Computed values

optB88-vdW predicts that BrIPb [R3m] (-1.2% biaxial strain in the (0001) plane) has a calculated band gap of 2.46 eV.
Measurements on unstrained AlSb (F-43m) find a longitudinal speed of sound of 4.85 km/s (298 K), a transverse speed of sound of 2.84 km/s and a Debye temperature of 292 K (referred to 0 K). PET-MAD-S 1.6+D3(BJ) (machine-learned potential) predicts that AlSb [F-43m] (on the lattice of GaSb) has a longitudinal speed of sound in a polycrystal of 4.596 km/s, a transverse speed of sound in a polycrystal of 2.448 km/s and an elastic Debye temperature of 266.9 K.